Simulation summary

We ran DFT (r2SCAN) on the (301) surface of YOsAl in Imma and found that its γ<sub>surf</sub> is 1.6 J/m².
When the (001) surface of PtTh<sub>3</sub>H<sub>4</sub>O<sub>4</sub> in P4/mmm is calculated with DFT (r2SCAN), the γ<sub>surf</sub> is 0.5 J/m².
When the (301) surface of KCo3Ru4O12 in Im-3 is calculated with DFT (r2SCAN), the γ<sub>surf</sub> is 1.5 J/m².
We ran DFT (r2SCAN) on the (101) surface of HfSnSe<sub>3</sub> in Pnma and found that its γ<sub>surf</sub> is 0.1 J/m².
When the (101) surface of Mo<sub>3</sub>Cr in P4/nmm is calculated with DFT (r2SCAN), the γ<sub>surf</sub> is 3.1 J/m².
When the (10-10) surface of chromium germanium carbide MAX phase is calculated with DFT (r2SCAN), the γ<sub>surf</sub> is 1.6 J/m².
When the (001) surface of WNi2B2 in C2/m (no spin) is calculated with DFT-PBEsol, the γ<sub>surf</sub> is 2.4 J/m².
When the (010) surface of GeSi<sub>2</sub>H in P-1 is calculated with DFT (r2SCAN) (remark: may be polar), the γ<sub>surf</sub> is 0.9 J/m².
When the (111) surface of SrP<sub>3</sub> in C2/m is calculated with DFT (r2SCAN), the γ<sub>surf</sub> is 0.7 J/m².
When the (11-22) surface of BaInBi in P3m1 is calculated with r²SCAN+rVV10, the γ<sub>surf</sub> is 0.5 J/m².
When the (100) surface of K<sub>2</sub>Nb<sub>5</sub>O<sub>9</sub> in P4/mmm is calculated with DFT (r2SCAN), the γ<sub>surf</sub> is 1.1 J/m².
When the (0001) surface of Li3Pm2TlSn in R3m is calculated with DFT (r2SCAN), the γ<sub>surf</sub> is 0.9 J/m².
We ran DFT (r2SCAN) on the (111) surface of ordered Ba<sub>0.5</sub>Sr<sub>0.5</sub>ReO<sub>3</sub> in Fm-3m (remark: may be polar) and found that its γ<sub>surf</sub> is 1.4 J/m².
When the (100) surface of tungsten trioxide in P-42<sub>1</sub>c is calculated with r²SCAN+rVV10, the γ<sub>surf</sub> is 0.8 J/m².
When the (02-21) surface of V<sub>12</sub>Ni<sub>3</sub>Ga<sub>4</sub>N<sub>4</sub>S in R3 (spin polarization neglected) is calculated with DFT (r2SCAN), the γ<sub>surf</sub> is 2.4 J/m².
When the (10-11) surface of PbHg<sub>2</sub>F<sub>6</sub> in P321 is calculated with DFT (r2SCAN), the γ<sub>surf</sub> is 0.3 J/m².